Calculated properties

[ωB97M-V//ωB97X-D3(BJ)] the gas-phase dissociative electron attachment e⁻ + Si(NH2)(OMe)2 → Si(NH2)(OMe)⁻ + OCH3 (remark: not checked against measurements): minimum energy thermochemically required for the reaction at 0 K = 3.19 eV
[r2SCAN-D4//ωB97X-D3(BJ)] gas-phase DEA pathway of Co(CO)(NO) with Co(NO)⁻ as the ionic fragment and CO as the neutral fragment (remark: not checked against measurements): minimum energy thermochemically required for the reaction at 0 K = 1.09 eV
[PBE0-D3(BJ)//ωB97X-D3(BJ)] the gas-phase dissociative ionization e⁻ + CdH → Cd⁺ + H + 2 e⁻ (remark: not checked against measurements): minimum energy thermochemically required for the reaction at 0 K = 9.53 eV
[ωB97M-V//ωB97X-D3(BJ)] dissociative (e,2e) reaction of gas-phase SiH2FI leading to neutral SiHFI and the H⁺ ion (remark: not checked against measurements): minimum energy thermochemically required for the reaction at 0 K = 17.34 eV
[B2GP-PLYP-D3(BJ)//ωB97X-D3(BJ)] gas-phase dissociative electron attachment e⁻ + SnH3(NMe2) → SnH3 + NMe2⁻ (remark: not checked against measurements): minimum energy thermochemically required for the reaction at 0 K = 2.12 eV
[PBE0-D3(BJ)//ωB97X-D3(BJ)] gas-phase dissociative ionization e⁻ + HfH(vinyl)3 → Hf(vinyl)3⁺ + H + 2 e⁻ (remark: not checked against measurements): minimum energy thermochemically required for the reaction at 0 K = 8.88 eV
[ωB97M-V//ωB97X-D3(BJ)] gas-phase dissociative ionization e⁻ + SeH(SiMe3) → Se(SiMe3)⁺ + H + 2 e⁻ (remark: not checked against measurements): minimum energy thermochemically required for the reaction at 0 K = 11.66 eV
[PBE0-D3(BJ)//ωB97X-D3(BJ)] gas-phase dissociative ionization e⁻ + HfCl3(Me-amd) → HfCl2(Me-amd)⁺ + Cl + 2 e⁻, Me-amd: N,N'-dimethylacetamidinato (remark: not checked against measurements): minimum energy thermochemically required for the reaction at 0 K = 10.56 eV
[CCSD(T)//ωB97X-D3(BJ)] reaction CClBr(g) + e⁻ → CCl⁺(g) + Br(g) + 2e⁻: minimum energy thermochemically required for the reaction at 0 K = 11.37 eV
[PBE0-D3(BJ)//ωB97X-D3(BJ)] electron-induced heterolytic dissociation FeF(CO)3 → FeF(CO)2⁻ + CO⁺ in the gas phase (remark: not checked against measurements; a ground state's spin is unsure): minimum energy thermochemically required for the reaction at 0 K = 12.95 eV
[CCSD(T)//ωB97X-D3(BJ)] dissociative (e,2e) reaction of gas-phase SnClI leading to neutral SnCl and the I⁺ ion (remark: not checked against measurements): minimum energy thermochemically required for the reaction at 0 K = 12.90 eV
[B2GP-PLYP-D3(BJ)//ωB97X-D3(BJ)] dissociative attachment of a free electron to SeF5 (gas phase, products SeF4⁻ and F) (remark: not checked against measurements): minimum energy thermochemically required for the reaction at 0 K = -1.19 eV
[PBE0-D3(BJ)//ωB97X-D3(BJ)] reaction ZnCl2(OH2)(g) + e⁻ → ZnCl2⁺(g) + H2O(g) + 2e⁻ (remark: not checked against measurements): minimum energy thermochemically required for the reaction at 0 K = 11.96 eV
[r2SCAN-D4//ωB97X-D3(BJ)] electron-induced dipolar dissociation of gaseous GeBrI3 into I⁻ and GeBrI2⁺ (remark: not checked against measurements): minimum energy thermochemically required for the reaction at 0 K = 7.04 eV
[CCSD(T)//ωB97X-D3(BJ)] dissociative (e,2e) reaction of gas-phase IrH yielding Ir⁺ and atomic H (remark: not checked against measurements; includes a large, rough spin-orbit shift; a ground state's spin is unsure): minimum energy thermochemically required for the reaction at 0 K = 11.73 eV
[B2GP-PLYP-D3(BJ)//ωB97X-D3(BJ)] dissociative (e,2e) reaction of gas-phase RhClBr leading to neutral RhBr and the Cl⁺ ion (remark: not checked against measurements): minimum energy thermochemically required for the reaction at 0 K = 15.79 eV
[ωB97M-V//ωB97X-D3(BJ)] the gas-phase dissociative ionization e⁻ + HfHCl2 → HfCl2⁺ + H + 2 e⁻ (remark: not checked against measurements): minimum energy thermochemically required for the reaction at 0 K = 10.58 eV
[ωB97M-V//ωB97X-D3(BJ)] the gas-phase ion-pair formation e⁻ + SiH3(NCO) → SiH2(NCO)⁺ + H⁻ + e⁻ (remark: not checked against measurements): minimum energy thermochemically required for the reaction at 0 K = 10.61 eV
[CCSD(T)//ωB97X-D3(BJ)] gas-phase ion-pair formation e⁻ + SbH(NHMe)2 → SbH(NHMe)⁻ + NHMe⁺ (rearranged) + e⁻ (remark: not checked against measurements): minimum energy thermochemically required for the reaction at 0 K = 7.32 eV
[r2SCAN-D4//ωB97X-D3(BJ)] gas-phase dissociative electron attachment e⁻ + Ru(allyl)2(CO)2 → Ru(allyl)2(CO)⁻ + CO (remark: not checked against measurements): minimum energy thermochemically required for the reaction at 0 K = 0.85 eV
[CCSD(T)//ωB97X-D3(BJ)] the gas-phase dissociative ionization e⁻ + IrO2Cl → IrO2 + Cl⁺ + 2 e⁻ (remark: not checked against measurements; some of this molecule's thresholds have a large triples correction): minimum energy thermochemically required for the reaction at 0 K = 16.33 eV
[ωB97M-V//ωB97X-D3(BJ)] dissociative attachment of a free electron to CHFBrI (gas phase, products CHBrI⁻ and F) (remark: not checked against measurements): minimum energy thermochemically required for the reaction at 0 K = 2.76 eV
[ωB97M-V//ωB97X-D3(BJ)] gas-phase dissociative ionization e⁻ + ZrCpH → ZrH + Cp⁺ + 2 e⁻ (remark: not checked against measurements; a ground state's spin is unsure): minimum energy thermochemically required for the reaction at 0 K = 13.05 eV
[PBE0-D3(BJ)//ωB97X-D3(BJ)] gas-phase dissociative ionization e⁻ + CuCl(NMe3) → Cu(NMe3) + Cl⁺ + 2 e⁻ (remark: not checked against measurements): minimum energy thermochemically required for the reaction at 0 K = 17.89 eV
[ωB97M-V//ωB97X-D3(BJ)] O⁻ production by DEA to gas-phase NbO2(OH) with NbO(OH) as the neutral fragment (remark: not checked against measurements): minimum energy thermochemically required for the reaction at 0 K = 5.22 eV
[r2SCAN-D4//ωB97X-D3(BJ)] gas-phase ion-pair formation e⁻ + La(OMe)2 → La(OMe)⁺ + OCH3⁻ + e⁻ (remark: not checked against measurements): minimum energy thermochemically required for the reaction at 0 K = 8.35 eV
[PBE0-D3(BJ)//ωB97X-D3(BJ)] the gas-phase ion-pair formation e⁻ + InH2(OSiMe3) → InH2⁺ + OSiMe3⁻ + e⁻ (remark: not checked against measurements): minimum energy thermochemically required for the reaction at 0 K = 7.91 eV
[r2SCAN-D4//ωB97X-D3(BJ)] gas-phase dissociative ionization e⁻ + Cu(acac)(CO) → Cu(CO)⁺ + acac + 2 e⁻, acac: acetylacetonato (remark: not checked against measurements): minimum energy thermochemically required for the reaction at 0 K = 11.67 eV
[ωB97M-V//ωB97X-D3(BJ)] electron-induced dipolar dissociation of gaseous CF3CH2OCF2CHF2 into CHF2CF2OCH2⁺ and CF3⁻, parent molecule: 1,1,2,2-tetrafluoroethyl 2,2,2-trifluoroethyl ether (remark: not checked against measurements): minimum energy thermochemically required for the reaction at 0 K = 10.06 eV
[PBE0-D3(BJ)//ωB97X-D3(BJ)] gas-phase dissociative ionization e⁻ + SiMe3(NHMe) → SiMe3 + NHMe⁺ (rearranged) + 2 e⁻ (remark: not checked against measurements): minimum energy thermochemically required for the reaction at 0 K = 10.22 eV
[ωB97M-V//ωB97X-D3(BJ)] the gas-phase dissociative ionization e⁻ + NbFCl → NbCl⁺ + F + 2 e⁻ (remark: not checked against measurements): minimum energy thermochemically required for the reaction at 0 K = 13.60 eV
[r2SCAN-D4//ωB97X-D3(BJ)] gas-phase dissociative ionization e⁻ + TaCl5(thf) → TaCl4(thf) + Cl⁺ + 2 e⁻, thf: tetrahydrofuran (remark: not checked against measurements): minimum energy thermochemically required for the reaction at 0 K = 16.91 eV